Computed values

MgO(100)-supported Ta_3 cluster (bare support), most stable isomer lying flat on the surface | r2SCAN+rVV10 | shortest Ta-Ta distance within the cluster 2.45 Å | shortest distance to a surface O atom 2.08 Å | net Bader charge on the cluster -0.10 e | net Hirshfeld spin moment on the cluster 4.2 μB | adhesion energy against the free cluster frozen in this shape (positive if bound) 3.85 eV
the reaction MoOF* → MoF* + O* on Mo(110) precovered with 8.9 C per nm², 1.12 nm² cell | harmonic transition-state theory on optB88-vdW//rev-vdW-DF2 (remark: the same calculation in rev-vdW-DF2 missed its lab check on clean surfaces' barriers; the surface itself rearranges; the layer rearranges into a higher form than its reference, and a lower one may exist; the layer has a lower arrangement that the search missed; may include a further rebuilding of the surface) | log10 of the backward rate constant in s⁻¹ (300 °C, per site at unit coverages) 4.1
gas-phase reaction e + SiH2(CF3) → SiH(CF3) + H⁺ + 2e | r2SCAN-D4//ωB97X-D3(BJ) (remark: not checked against measurements) | thermochemical threshold energy at 0 K 16.70 eV
Pd2Si (palladium silicide) [P-62m, No. 189], randomly located oxygen interstitial defects (O_i), 12.2 defects per 100 lattice sites | r2SCAN on PBEsol geometries (remark: from only two cells; the lattice partly rebuilt itself on relaxing; a cell changed shape, which a film might not allow) | rough share of the projected density of states at the Fermi level (on Si) 11 % | rough share of the projected density of states at the Fermi level (on Pd) 82 % | rough share of the projected density of states at the Fermi level (on O) 7 %
amorphous In-Ga-Zn oxide (In:Ga:Zn = 4:1:1), O atom (bonded to 2 In and 1 Ga at 1.85 to 2.05 Å), defect-free, quenched sample 2 | LAK on r2SCAN geometries (remark: such values missed their lab check; a learned potential made the glass) | quadrupole coupling C_Q of ¹⁷O 4.03 MHz
m-ZrO2(-111) hydroxylated with 4.5 bridging OH nm⁻², reaction O-H* + HfCpCl3 → O-HfCl3* + CpH (HfCpCl3 = trichloro(cyclopentadienyl)hafnium), surface cell area 1.33 nm² | HSE06-D3(BJ)//r2SCAN+rVV10 (remark: r2SCAN+rVV10 missed its lab check on barriers; a higher saddle may lie on the way; includes a rearrangement of the surface) | activation barrier (from the adsorbed state) 1.13 eV
(31-42) twin grain boundary in WC-structured TaN | r2SCAN + Landauer transport (remark: this method missed its lab check on pure metals' clean boundaries; a lower structure may exist; sensitive to the cell, as the crystal has few channels) | specific resistance 115 fΩ m² | mean electron reflection probability 79.1 % | Landauer conductance per area 0.006900 ×10¹⁵ S/m²
elementary step Al(CH3CH(CH2)CH3)2* + TaI5* → Al(CH3CH(CH2)CH3)2I* + TaI4* over Al3Ta(110) with Al termination | rev-vdW-DF2 (remark: close to its periodic image, so may depend on the cell's size) | Ta-I distance in the transition state (breaking bond) 3.44 Å | Al-I distance in the transition state (forming bond) 3.74 Å | magnitude of the transition state's imaginary frequency (rigid slab) 40 cm-1 | net Bader charge on the adsorbate in the transition state -2.50 e | zero-point correction to the forward barrier 0.01 eV
RuAl (ruthenium aluminide) [Pm-3m, No. 221], substitutional Cr on the Al site at the [001](110) unstable stacking fault | DFT (r2SCAN) (remark: this method probably overstates the magnetism) | Bader charge of Cr (on the site nearest the fault plane) 0.75 e | distance from Cr to its nearest atom (on the site nearest the fault plane) 2.321 Å | Bader charge of Cr (far from the fault) 0.88 e | distance from Cr to its nearest atom (far from the fault) 2.542 Å
amorphous In-Ga-Zn-O (In:Ga:Zn = 1:1:2), Zn atom (bonded to 4 O at 1.88 to 2.03 Å), pristine, quenched model 6 | LAK on r2SCAN geometries (remark: such values missed their lab check; a learned potential made the glass) | quadrupole coupling C_Q of ⁶⁷Zn -26.6 MHz
AlN(0001) with 3/4 ML NH2 and 1/4 ML NH3 on the top-layer Al atoms, reaction N-H* + MoO2Cl2 → N-MoO2Cl* + HCl, surface cell area 1.00 nm² | ωB97M-V//r2SCAN+rVV10 (remark: not checked against measurements; other bonds change too; the polar slab has an unscreened field) | reaction energy (from the separated reactants to the separated products) -0.23 eV
silicon-I, Ni substitutional, net spin moment: 0 μB for charge 0, 1 μB for charge -1 | DD-r2SCAN (remark: the spin is unsure) | transition level above valence band (0/-1) 0.60 eV | transition level below conduction band (0/-1) 0.55 eV [measured: Si (Fd-3m): defect level above the valence band = 0.76 eV (for Ni, acceptor, upper of two levels), defect level below the conduction band = 0.43 eV (for Ni, acceptor)]
an adlayer of CH2CHCH2 on Co/Si-terminated CoSi(100), 1.17 nm² cell | rev-vdW-DF2 (remark: not checked against measurements; a forced packing, past saturation) | mean formation energy per adsorbate (7.7 per nm², against CH4(g) and H2(g)) 3.36 eV
amorphous In-Ga-Zn-O (In:Ga:Zn = 3:1:1), O atom (bonded to 2 In, 1 Ga and 1 Zn; 3.51 Å from the defect) at interstitial H (charge +1; as a hydroxyl; nearest metals Ga at 2.4 Å, Zn at 2.7 Å, Zn at 2.8 Å, Zn at 2.9 Å and Ga at 3.0 Å) | DFT (r2SCAN) (remark: such values missed their lab check; a learned potential made the glass) | quadrupole coupling C_Q of ¹⁷O 1.07 MHz | field-gradient asymmetry η 0.13
adsorbate-free α-Al2O3(0001), ordered monolayer of C6H6O (R-OH → RO* + H*, R = phenyl, H* on a surface anion), 2-molecule cell, 5.11 molecules/nm² | rev-vdW-DF2 (remark: this kind of calculation missed its lab check; such tilts were far too large) | mean tilt of the tails from the surface normal 15.5 degrees
CrB-type HfAl [Cmcm, No. 63], a < c < b | r2SCAN + Boltzmann transport with electron-phonon scattering (remark: this method missed its lab check on Hall coefficients for a constant mean free path; so anisotropic that a polycrystal's value can lie far from the mean) | ordinary weak-field Hall coefficient at 295 K (negative if electron-like) (field along a) 12.2 ×10⁻¹⁰ m³/C | ordinary weak-field Hall coefficient at 295 K (negative if electron-like) (field along b) 0.880 ×10⁻¹⁰ m³/C | ordinary weak-field Hall coefficient at 295 K (negative if electron-like) (field along c) 1.77 ×10⁻¹⁰ m³/C | ordinary weak-field Hall coefficient at 295 K (negative if electron-like) (averaged over directions) 4.95 ×10⁻¹⁰ m³/C | phonon-limited Hall mobility at 295 K (from the means over directions) 20 cm²/(V s)